{"formula": "NaVCl2F4", "sg": "C2/m", "xc": "r2SCAN", "mass per unit volume [g/cm³]": 2.21, "decomposition energy ΔE_d (compound minus competing phases) [meV per atom]": 29, "atomization energy per atom [eV atom⁻¹]": 3.95}
{"formula": "ScHfPt", "sg": "Fddd", "xc": "PBE", "mass per unit volume [g/cm³]": 11.37, "decomposition energy ΔE_d (compound minus competing phases) [meV per atom]": 74, "atomization energy per atom [eV atom⁻¹]": 6.14, "N(E_F) [per eV per atom]": 1.08}
{"formula": "CaSnF6", "sg": "R-3", "xc": "PBE", "mass per unit volume [g/cm³]": 2.94, "decomposition energy ΔE_d (compound minus competing phases) [meV per atom]": -124, "atomization energy per atom [eV atom⁻¹]": 4.57}
{"formula": "NiF4", "sg": "Cmce", "case": "spin polarisation off", "xc": "r2SCAN", "mass per unit volume [g/cm³]": 4.06, "atomization energy per atom [eV atom⁻¹]": 3.15, "N(E_F) [per eV per atom]": 0.582}
{"formula": "YBiPoSe2", "sg": "R3m", "xc": "optB86b-vdW", "mass per unit volume [g/cm³]": 7.26, "decomposition energy ΔE_d (compound minus competing phases) [meV per atom]": 35}
{"formula": "Rb3AuSn4", "sg": "Pmmn", "xc": "r2SCAN", "mass per unit volume [g/cm³]": 4.85, "atomization energy per atom [eV atom⁻¹]": 2.73}
{"formula": "Cu2ZnTcO6", "sg": "P-1", "xc": "r2SCAN+rVV10", "mass per unit volume [g/cm³]": 5.63, "decomposition energy ΔE_d (compound minus competing phases) [meV per atom]": 115, "atomization energy per atom [eV atom⁻¹]": 4.53, "N(E_F) [per eV per atom]": 0.08}
{"formula": "Ba2AgBSe4", "sg": "C222", "xc": "r2SCAN+rVV10", "mass per unit volume [g/cm³]": 5.84, "decomposition energy ΔE_d (compound minus competing phases) [meV per atom]": 174, "atomization energy per atom [eV atom⁻¹]": 4.25}
{"formula": "BaSr2Cl6", "sg": "P-3m1", "xc": "r2SCAN+rVV10", "mass per unit volume [g/cm³]": 3.30, "decomposition energy ΔE_d (compound minus competing phases) [meV per atom]": 19, "atomization energy per atom [eV atom⁻¹]": 4.50}
{"formula": "PbCO3", "sg": "R3m", "xc": "r2SCAN", "mass per unit volume [g/cm³]": 6.74, "decomposition energy ΔE_d (compound minus competing phases) [meV per atom]": 15, "atomization energy per atom [eV atom⁻¹]": 5.27, "experiment": "PbCO3 (Pnma): cohesive energy 2358.3 kJ/mol, or 4.8884 eV per atom (standard enthalpy of atomisation at 298 K); PbCO3 (cerussite, Pnma): density 6.58 g/cm³"}
{"formula": "LiFe2VO6", "sg": "R3", "xc": "r2SCAN+U", "mass per unit volume [g/cm³]": 4.46, "decomposition energy ΔE_d (compound minus competing phases) [meV per atom]": 89}
{"formula": "Li3CaVN3", "sg": "C2/m", "xc": "r2SCAN+rVV10", "mass per unit volume [g/cm³]": 2.99, "decomposition energy ΔE_d (compound minus competing phases) [meV per atom]": 25, "atomization energy per atom [eV atom⁻¹]": 4.36}
{"formula": "La4Eu3Rh4Te5", "sg": "R-3m", "xc": "PBE", "mass per unit volume [g/cm³]": 7.16, "decomposition energy ΔE_d (compound minus competing phases) [meV per atom]": 16, "N(E_F) [per eV per atom]": 0.37}
{"formula": "Ba2Ag9Al8", "sg": "R-3m", "xc": "PBEsol", "mass per unit volume [g/cm³]": 6.71, "N(E_F) [per eV per atom]": 0.42}
{"formula": "LaCuZnP2", "sg": "P21/c", "xc": "PBE", "mass per unit volume [g/cm³]": 5.63, "decomposition energy ΔE_d (compound minus competing phases) [meV per atom]": -38, "atomization energy per atom [eV atom⁻¹]": 3.97}
{"formula": "Ca3Mn4Sc2O11", "sg": "C2/m", "xc": "r2SCAN+U", "mass per unit volume [g/cm³]": 4.37}
{"formula": "Mo2IBr6", "sg": "Cm", "xc": "r2SCAN", "mass per unit volume [g/cm³]": 4.13, "decomposition energy ΔE_d (compound minus competing phases) [meV per atom]": 17, "atomization energy per atom [eV atom⁻¹]": 2.97}
{"formula": "Nd3CoNi2Ga3", "sg": "P-62m", "xc": "PBE", "mass per unit volume [g/cm³]": 7.83, "N(E_F) [per eV per atom]": 0.77}
{"formula": "CsK2Sc(PO4)2", "sg": "P-3m1", "xc": "r2SCAN", "mass per unit volume [g/cm³]": 3.59, "decomposition energy ΔE_d (compound minus competing phases) [meV per atom]": -12, "atomization energy per atom [eV atom⁻¹]": 5.35}
{"formula": "Li2EuNbO2N2", "sg": "Fmm2", "xc": "r2SCAN", "mass per unit volume [g/cm³]": 5.51, "atomization energy per atom [eV atom⁻¹]": 5.24}
{"formula": "Mn3Co2Si3", "sg": "P63/mcm", "xc": "r2SCAN+rVV10", "mass per unit volume [g/cm³]": 6.47, "decomposition energy ΔE_d (compound minus competing phases) [meV per atom]": 56, "atomization energy per atom [eV atom⁻¹]": 4.75, "N(E_F) [per eV per atom]": 0.36}
{"formula": "SrAlSi", "sg": "P-6m2", "xc": "r2SCAN", "mass per unit volume [g/cm³]": 3.18, "decomposition energy ΔE_d (compound minus competing phases) [meV per atom]": -35, "atomization energy per atom [eV atom⁻¹]": 3.82, "N(E_F) [per eV per atom]": 0.38}
{"formula": "Pt2InAl2", "sg": "P-3m1", "xc": "r2SCAN", "mass per unit volume [g/cm³]": 10.58, "decomposition energy ΔE_d (compound minus competing phases) [meV per atom]": 107, "atomization energy per atom [eV atom⁻¹]": 5.03, "N(E_F) [per eV per atom]": 0.19}
{"formula": "La3Cu2S2", "sg": "R-3m", "xc": "r2SCAN", "mass per unit volume [g/cm³]": 6.05, "decomposition energy ΔE_d (compound minus competing phases) [meV per atom]": 37, "atomization energy per atom [eV atom⁻¹]": 5.08, "N(E_F) [per eV per atom]": 0.81}